1. reaction Ru(dmpd)* → Ru(CH3C(CH)CHC(CH2)CH3)* + H* on Ru(0001), dmpd: 2,4-dimethylpentadienyl: r2SCAN+rVV10//rev-vdW-DF2 (remark: the same calculation in rev-vdW-DF2 missed its lab check) activation energy (E_a) relative to the adsorbed reactant state 0.42 eV
2. BF2* → BF* + F* on Mo(110): RPBE//rev-vdW-DF2 activation energy (E_a) relative to the adsorbed reactant state 0.40 eV